Simulation summary

HgZnSSe (R3m), -3.6% uniaxial strain along [0001] by DFT (PBE) -> V/N 24.8 Å³ per atom
Cs₄Cu₃NiF₁₂ (Im-3m, no. 229) by r2SCAN meta-GGA -> total magnetic moment per atom 0.05 Bohr magnetons per atom
TaW₂Mo (P2/m, no. 10), +1.5% biaxial strain in the (001) plane by DFT (PBEsol) -> unit cell dimension a 2.798 Å, lattice parameter b 4.560 Å, lattice parameter c 5.191 Å, crystal density 16.44 g/cm^3, mean nearest-neighbor separation 2.709 Å, shortest Mo–neighbor distance in the first coordination shell 2.711 Å
Ge3Si3N8 (C2), +2.4% uniaxial strain along [100] by DFT (PBE) -> electron band mass 0.33 m₀